Compound & Symmetry & Case & Theory & Remark & Result \\
\hline
bare Ir(111) slab & - & Cl atom (in CH3Cl2Si; bonded to Si) of reacted SiMeCl3 (split into CH3Cl2Si (on Ir) and Cl (on Ir)), adsorbate coverage of 0.98 per nm² & RPBE ΔSCF on r2SCAN+rVV10 geometries & not checked against measurements; other products may be lower & core-level Cl 2p3/2 binding-energy shift (relative to Cl bonded to Si in gaseous SiMeCl3, after adding the adsorbate-free surface's work function) -2.07 eV \\
4H-SiC & - & arsenic-carbon pair (As$_\text{Si}$–C$_\text{i}$), 4H polytype, charge 0, spin 1/2, on the hexagonal site of Si, about Cs symmetry, nucleus: Si with 5 C at 1.91 to 2.10 Å, 1.98 Å from the atom with the most spin & DFT-HSE06 & - & spin-up minus spin-down electron count in the atom's Voronoi cell -0.001 electrons; integrated s spin density inside the atomic PAW sphere -0.002 electrons; l = 1 component of the spin population in the atom's PAW sphere -0.005 electrons; atomic d spin population ρ$_{d}$ (PAW sphere) 0.002 electrons \\
Si(100)-(2×1), with one H on each dimer atom & - & C atom (in C2HF3O2; bonded to 3 F and C) of reacted CF3COOH (inserted into a surface Si-Si bond), coverage 0.85 per nm² & r2SCAN ΔSCF on r2SCAN+rVV10 geometries & not checked against measurements; other products may be lower & initial-state C 1s binding energy shift with respect to C bound to 3 F and another C in gaseous CF$_{3}$COOH -0.53 eV \\
polar orthorhombic (Pca21) Hf0.5Zr0.5O2 with Ba on 3.12% of the cation sites and compensating vacancies on 1.56% of the O sites & - & (111) film at +2% biaxial strain, one quasi-random Zr16Hf15BaO63 cell & DFT (LDA) & not checked against measurements & cell parameter a 5.259 angstrom; cell parameter b 5.043 angstrom; lattice constant c 5.070 angstrom \\
monoclinic (P21/c) HfO2 with In on 6.25% of the cation sites and compensating vacancies on 1.56% of the O sites & - & clamped to the polar phase's (001) plane at -2% biaxial strain, in its own lowest orientation, one quasi-random Hf30In2O63 cell & r2SCAN+rVV10 & - & monoclinic angle 98.0 degrees; cell volume per cation 33.44 Å^3; (σ$_{xx}$ + σ$_{yy}$)/2 with z along the plane normal, tensile positive -9.5 GPa \\
amorphous SiO$_{2}$ with a surface OH density of 4.1 nm⁻² & - & band of the rock of CH3 bonded to N (the higher in wavenumber of 2 such; 3 modes per cell) at the reacting site before the step O-H* + O-Hf(NEtMe)3* → (O)2Hf(NEtMe)2* + HNEtMe (earlier: Hf(NEtMe)4 binds at O-H and loses NEtMe as HNEtMe), 1.5 nm² surface cell & r2SCAN+rVV10 & one small patch, and a learned potential made the glass & assigned motion's contribution to the vibrational band 36 % \\
F$_{2}$ on beta-Si$_{3}$N$_{4}$ (0001) having 6.0 OH/nm² plus 6.0 NH/nm² & - & coverage 0.67 per nm², reacted: split into HF (with H from the surface, unbound) and F (on N), 1 F-F bond opened & ωB97M-V//r2SCAN+rVV10 & not checked against measurements; the surface is metastable, as it has a lower form; other products may be lower & reactive adsorption energy relative to the gas-phase molecule (negative = exothermic) -2.48 eV \\
ordered Hf$_{0.5}$Zr$_{0.5}$O$_{2}$ & #7 & nitrogen interstitial defect (N$_\text{i}$), polar orthorhombic phase, Hf and Zr in alternate (001) planes, charge 0, spin 1/2, about C1 symmetry, nucleus: Hf with 6 O at 2.06 to 2.24 Å and 1 N at 2.11 Å, 2.11 Å from the atom with the most spin & DD-PBE0 on HSE06 geometries & the isotropic part lacks core polarization & ¹⁷⁷Hf isotropic hyperfine parameter a$_{iso}$ 3.42 MHz; ¹⁷⁷Hf anisotropic hyperfine parameter b (A∥ = a + 2b) 2.13 MHz \\
an adlayer of CH3O on Al/Sc-terminated Al3Sc(111) & - & 1.16 nm² cell & r2SCAN+rVV10//rev-vdW-DF2 & not checked against measurements; the surface itself rearranges; at best metastable in rev-vdW-DF2 & adlayer energy of formation normalized per adsorbate, 11.2 adsorbates per nm², reference gases CH$_{4}$, H$_{2}$O and H$_{2}$ 0.01 eV \\
gas-phase reaction TaF4(NHMe) → TaF4 + NHMe & - & - & CCSD(T)//PBE0-D3(BJ) & not checked against measurements & bond dissociation enthalpy (BDE) at 298 K 392.5 kJ/mol \\
C3≡Si• dangling bond near the SiO$_{2}$/4H-SiC(1$\bar{1}$00) interface & - & 0.2 Å into the 4H-SiC from interface 1, total charge 0, reaction: Si• + H2 → Si-H + H & HISS & one path at one site in one model; the end was held apart, and is no minimum; a doubtful saddle; no saddle lies above both ends; the same calculation in HSE06 missed its lab check & E$_{a}$,rev 0.00 eV \\
the gas-phase dissociative ionization e⁻ + HfOBr → HfBr + O⁺ + 2 e⁻ & - & - & CCSD(T)//ωB97X-D3(BJ) & not checked against measurements & thermodynamic threshold energy at 0 K 21.01 eV \\